PBEsol predicts that orthorhombic HfGeO₄ [Cmmm, No. 65] (+3% equibiaxial strain in (001)) has a strain energy of 21.93 meV atom⁻¹ and a mean in-plane stress σ∥ (positive = tensile) of 10.43 GPa. HSE06 predicts that monoclinic BaSrBi₂O₂S₃ [Cm, No. 8] has a theoretical E_gap of 2.25 eV. r2SCAN gives rhombohedral CuSiSbS [R3m, No. 160] an electron effective mass m* of 0.23 m0. PBEsol gives tetragonal AgCuAsO₄ [I-4, No. 82] a theoretical E_gap of 0.00 eV. PBEsol gives Ti4Pt4Pb3Si [Amm2] a minimum optical phonon frequency ω_min at the Γ point (imaginary modes negative) of 64.60 cm-1. PBEsol predicts that trigonal rubidium palladium fluoride Rb₂PdF₆ [P-3m1, No. 164] (same cell size and shape as K₂PdF₆) has a minimum optical phonon frequency ω_min at the Γ point (imaginary modes negative) of 86.16 cm-1, a mean clamped-ion dielectric constant of 2.709, a zero-frequency electronic refractive index (directional average) of 1.646 and an optical anisotropy Δn (ne − no) of -0.047. PBEsol gives monoclinic Au₂Ga₂SeS₃ [Cm, No. 8] a static relative permittivity of 10.1. PBEsol gives orthorhombic zinc tin oxide ZnSnO₃ [Amm2, No. 38] an electron effective mass m* of 0.23 m0.